Calculated properties

Compound, Space group, System, Method, Remark, Result, measured
triclinic Po3Se4, P-1, -, r2SCAN+rVV10, without spin-orbit coupling, computed band-gap energy 0.00 eV, -
MnP-type nickel monosilicide, Pnma, -, r2SCAN, -, shear modulus 93 GPa; elastic modulus (E) 239 GPa, NiSi (Pnma): Young's modulus 132 GPa (average in polycrystalline thin film)
tetragonal Ga13N11O2, I-4m2, -, PBEsol, -, mean atomic volume 11.7 Å3/atom, -
fluorite-type manganese difluoride, -, -, r2SCAN, -, magnetization M 0.00 μB/atom, -
hexagonal LaMgPt, P-62m, -, r2SCAN, -, shear modulus 24 GPa; elastic modulus (E) 66 GPa, -
orthorhombic GaGeLi2NO3, Ama2, -, HSE06, -, formation energy per atom -1.66 eV/atom, -
hexagonal BaGeNi2, P6_3/mmc, -, r2SCAN, -, K_0 75 GPa, -
Cd2AuInTe4, I-42m, -, r2SCAN+rVV10, -, mean atomic volume 33.7 Å3/atom, -
trigonal Ge2N10Sc2Ti5, P-3m1, (0001)-oriented surface, r2SCAN, -, surface energy γ 0.07 J/m², -
Li3Se4, P-6m2, -, r2SCAN+rVV10, -, mass density 3.88 g/cm³; cohesive energy 3.05 eV/atom; Fermi-level density of states 0.356 per eV per atom, -
tetragonal Fe3Rh2, I4/mmm, -, r2SCAN, -, maximum local magnetic moment 3.41 μB; μ_0M 2.04 T; modulus of the electron spin polarization P(E_F) 70 %; magnetic energy difference ΔE = E_other − E_FM (lowest-energy other order) 116 meV per magnetic atom, Fe0.6Rh0.4 (alloy): saturation moment per atom 2.26 μB (0 K)
orthorhombic O8Pt2SnZn2, Pnnm, temperature: 300, r2SCAN, -, "lattice thermal conductivity along the c axis at 300 K (BTE, r2SCAN) 29.10 W/m·K", -
orthorhombic CdF5InOZn, Pca2_1, -, "r2SCAN+rVV10, without spin-orbit coupling, over all directions", -, CBM effective mass 0.37 m_0, -
rhombohedral AgLaO6Ti2, R32, -, "r2SCAN with the gap of HSE06, with independent particles", -, film k at 248 nm 0.91; film RI at 248 nm 2.78, -
Ni9In6Ga2Sn, P6/mmm, -, r2SCAN, -, "phonon-limited resistivity along the most conductive direction at 300 K 3.49 micro-ohm cm; ρ_max/ρ_min over crystal directions 7.02; ρ_ph(77 K) from Ziman's formula with r2SCAN 1.24 micro-ohm cm; temperature coefficient of resistivity (TCR) due to electron-phonon scattering at 300 K, calculated with r2SCAN 0.363 % per K; r2SCAN Drude scattering time τ at 300 K 23.4 fs; ħω_p (r²SCAN) 5.07 eV", -
cubic InLiSi, F-43m, -, HSE06, -, computed band-gap energy 0.53 eV, -